{"formula": "BrCs2Hg", "sg": "Cmcm", "xc": "PBEsol", "ΔHf [eV per atom]": -1.04}
{"formula": "Mg2Y2LuIn", "sg": "P-3m1", "case": "+0.75% biaxial strain in the (0001) plane", "xc": "OFR2", "mean atomic volume [Å^3/atom]": 25.9}
{"formula": "B2S6SnTi", "sg": "R-3", "case": "under biaxial strain of +0.5% in the (0001) plane", "xc": "r2SCAN", "lowest zone-center optical phonon frequency (negative if imaginary) [1/cm]": 46.87}
{"formula": "Na2PRb", "sg": "Pmmn", "xc": "PBEsol", "remark": "without LO-TO splitting", "top zone-centre optical mode [1/cm]": 225}
{"formula": "BiSbTi2Zr2", "sg": "Cmcm", "xc": "SOGGA", "remark": "doubtful: the cell and its end members may not have kept one structure", "ΔE_mix vs. I4/mmm TiZrBi and I4/mmm TiZrSb [meV/atom]": 4.374}
{"formula": "Ba2O5Y2", "sg": "C2/m", "xc": "r2SCAN", "mean atomic volume [Å^3/atom]": 17.4}
{"formula": "Rh3Zn", "sg": "P4/mmm", "xc": "r2SCAN+SOC", "DOS within ~0.2 eV of EF [states/eV per atom]": 1.067}
{"formula": "AsCl6Li2Tl", "sg": "R-3", "xc": "HSE06", "calculated min. direct gap [eV]": 3.873, "hole eff. mass (directional harmonic avg.) [m_e]": 0.759}
{"formula": "Ge4IrNi2", "sg": "R-3m", "xc": "r2SCAN", "remark": "without LO-TO splitting", "top zone-centre optical mode [1/cm]": 248}
{"formula": "TiMo5RuAg", "sg": "Pmm2", "xc": "HSE06", "calculated VBM–CBM gap [eV]": 0.00}
{"formula": "AsRh4Sb3Se4", "sg": "R3", "xc": "HSE06", "mean atomic volume [Å^3/atom]": 19.1}
{"formula": "Cu2GeSe3", "sg": "Cc", "xc": "r2SCAN", "remark": "without LO-TO splitting", "top zone-centre optical mode [1/cm]": 273}
{"formula": "chalcopyrite N2SiZn", "case": "under biaxial strain of -1.2% in the (001) plane", "xc": "HSE06", "calculated VBM–CBM gap [eV]": 4.70}
{"formula": "In2SnTe", "sg": "I-42d", "xc": "TPSS", "remark": "doubtful: it includes the strain energy of another functional's geometry", "ΔHf [eV per atom]": -0.10}
{"formula": "NiPtSi2", "sg": "Pmc2_1", "case": "in the unit cell of CoNiSi2", "xc": "PBEsol", "intrinsic resistivity at 300 K [μΩ·cm]": 15.8}
{"formula": "F2HTl", "sg": "R-3m", "case": "+0.5% [0001] uniaxial strain", "xc": "vdW-DF3-opt2", "mean atomic volume [Å^3/atom]": 19.5}